First-principles data

Formula	Symmetry	Case	Theory	Remark	Binding energy E_b between the vacancy and the Br interstitial (zero-point vibrations omitted, positive if binding is favourable) [eV]	Energy released when the vacancy captures an interstitial Br atom (positive if exothermic, with r²SCAN zero-point correction) [eV]
tantalum	No. 229	Br at a vacancy trap site, Br at a site neighboring 11 Ta	r2SCAN+rVV10 on rescaled r2SCAN geometries	not checked against measurements	4.93	4.96
cobalt aluminide	No. 221	Br bound to the Al vacancy, Br coordination: 8 Co + 6 Al	RPBE on rescaled r2SCAN geometries	not checked against measurements; run without spin, though r2SCAN would give the crystal moments; the small cell strains the interstitial, raising its energy	6.76	6.79